Simulation summary

crystal & symmetry & system & functional & remark & result \\
\hline
β-gold monoselenide & - & 197Au Mössbauer effect & r2SCAN & - & quadrupole splitting ΔEQ of Au -3.73 mm/s; Vzz(Au) -33.8 ×10²¹ V/m²; η of the EFG at Au 0.49 \\
rhombohedral BiInTe2 & R3m & Sn-for-In substitution (Sn_In) & HSE06 & further charges may be stable; The perfect crystal gains by a distortion that a defect or a carrier set off in another calculation, so it is probably unstable at 0 K, and these numbers are for the undistorted form & charge-state transition level (+/-) referenced to the VBM 0.06 eV; charge-state transition level (+/-) under the CBM 0.09 eV \\
tetragonal calcium nickel nitride (CaNiN) & P4_2/mmc & - & r2SCAN & - & plasma frequency ωp 0.41 eV; root mean square (RMS) electron velocity on the Fermi surface 1.83 ×10⁵ m/s; figure of merit ρ0λ 620 ×10⁻¹⁶ Ω m²; plasma frequency along the direction where it is lowest 0.38 eV; ħω_p (max) 0.42 eV; electrical resistivity times electron mean free path (ρ·λ) for transport along the best axis 555 ×10⁻¹⁶ Ω m² \\
diamond (carbon) & - & As-P pair (As_C–P_C) & HSE06 & - & net spin moment at charge +2 0 μ_B \\